La$_{2}$YScO$_{6}$ (space group P2$_{1}$/c, monoclinic), (010)-oriented surface, 11.8 Å thick film by HSE06 -> calculated minimum direct energy gap 4.652 eV
V$_{4}$CrCo (space group P4/mmm, tetragonal) by PBEsol -> lowest optical phonon frequency at Γ (imaginary shown as negative) 112.4 cm^-1
Ag$_{2}$Al (space group C2/c, monoclinic) by PBEsol -> average volume per atom 16.1 Å³ per atom
La$_{3}$Ga$_{4}$Cl (space group I4/mcm, tetragonal), chlorine-site selenium (Se$_{Cl}$), 1 in every 4 substituted by PBEsol -> substitution energy E$_{sub}$ -0.09 eV
Au4Ag7Sb (space group C2/m), (100) surface, 13.0 Å film by HSE06 (remark: doubtful: it includes the strain energy of another functional's geometry) -> surface formation energy 0.89 J m-2
Ba$_{3}$Pb$_{5}$Si$_{4}$O$_{16}$ (space group Pm, monoclinic) by r2SCAN -> calculated E$_{gap}$ 3.77 eV
C3N (space group Cmmm) by r2SCAN0 (remark: doubtful: the k-mesh, or the interpolation on it, may be too coarse) -> calculated largest E$_{g}$ near the Fermi energy 0.507 eV, calculated highest occupied to lowest unoccupied eigenvalue gap 0.507 eV
Ni3Si4 (space group R-3m), (11-20) surface, 3.6 Å film by PBEsol -> surface formation energy 1.78 J m-2
FeCoAs4 (space group P2/m), Si substituting for As (next to 1 As, 2 Co and 1 Fe), 1 in 16 by PBEsol (remark: doubtful: the average over energy may be far from the value at the Fermi level itself, and can even change the other way) -> average DOS within approximately ±0.4 eV of the Fermi level 0.381 states/eV per atom
GeO, oxygen-site arsenic (As$_{O}$) in a sheet, doped with 12.5% arsenic by WC (remark: doubtful) -> WF 4.78 eV
NiAl$_{7}$ (space group Fm$\bar{3}$m, cubic), neutral aluminum vacancy (V$_{Al}$) (next to 12 Al), 64 atoms/cell by HSE12 (remark: doubtful) -> average DOS within approximately ±0.4 eV of the Fermi level 0.357 states/eV per atom
Pt$_{8}$Sb (space group C2/m, monoclinic) by PBEsol -> average volume per atom 15.5 Å³ per atom